{"formula": "K2PbO3", "sg": "Cmc21", "case": "Bi substituting for Pb, 1 in 6", "xc": "EV93", "calculated widest band gap in the vicinity of the Fermi level [eV]": 1.204, "calculated occupied-unoccupied gap [eV]": 0.128}
{"formula": "zinc gallate spinel", "xc": "DD-r2SCANH", "calculated widest band gap in the vicinity of the Fermi level [eV]": 5.675, "calculated occupied-unoccupied gap [eV]": 5.675}
{"formula": "CdI2-type SiS2", "sg": "P-3m1", "case": "Re substituting for Si, 1 in 24", "xc": "r2SCANh", "calculated widest band gap in the vicinity of the Fermi level [eV]": 1.453, "calculated occupied-unoccupied gap [eV]": 1.453, "total spin moment per cell [μ_B]": 3, "highest spin moment of any atom [μ_B]": 2.287}
{"formula": "MgLa2GeO6", "sg": "R-3", "xc": "DSH", "calculated widest band gap in the vicinity of the Fermi level [eV]": 7.130, "calculated occupied-unoccupied gap [eV]": 7.130}
{"formula": "AgZn2GaSe4", "sg": "I-42m", "case": "Pb substituting for Ga, 1 in 4", "xc": "DFT-HSE06", "calculated widest band gap in the vicinity of the Fermi level [eV]": 0.740, "calculated occupied-unoccupied gap [eV]": 0.000}
{"formula": "SnGe2As4", "sg": "No. 111", "case": "lead at the tin position (Pb_{Sn}), sublattice concentration 1/4", "xc": "DFT-HSE06", "calculated widest band gap in the vicinity of the Fermi level [eV]": 0.309, "calculated occupied-unoccupied gap [eV]": 0.309}
{"formula": "La2Sn2O7", "sg": "Fd-3m", "xc": "evGW@r2SCAN", "calculated widest band gap in the vicinity of the Fermi level [eV]": 5.256, "calculated occupied-unoccupied gap [eV]": 5.256, "experiment": "band gap = 4.5 eV (pyrochlore)"}
{"formula": "Ba3SrNb2O9", "sg": "P-3m1", "case": "As substituting for O (6-fold site), 1 in 18", "xc": "DFT-HSE06", "remark": "doubtful", "calculated widest band gap in the vicinity of the Fermi level [eV]": 0.623, "total spin moment per cell [μ_B]": 0.500, "highest spin moment of any atom [μ_B]": 0.194}
{"formula": "sodium hexafluoroscandate (Na3ScF6)", "sg": "No. 14", "case": "selenium at the fluorine position (Se_{F}) (site 1 of 3), sublattice concentration 1/24", "xc": "mBEEF", "calculated widest band gap in the vicinity of the Fermi level [eV]": 3.592, "calculated occupied-unoccupied gap [eV]": 1.242}
{"formula": "Mg3Ga2SnO8", "sg": "No. 8", "xc": "GW (G0W0 from r2SCAN)", "calculated widest band gap in the vicinity of the Fermi level [eV]": 4.591, "calculated occupied-unoccupied gap [eV]": 4.591}
{"formula": "ScTl2BiS4", "sg": "P2/m", "case": "Pb substituting for Bi, 1 in 4", "xc": "DFT-HSE06", "calculated widest band gap in the vicinity of the Fermi level [eV]": 1.162, "calculated occupied-unoccupied gap [eV]": 0.000}
{"formula": "Mg3BN3", "sg": "P63/mmc", "case": "P substituting for N (5-fold site), 1 in 24", "xc": "optB88-vdW", "calculated widest band gap in the vicinity of the Fermi level [eV]": 0.690, "calculated occupied-unoccupied gap [eV]": 0.690}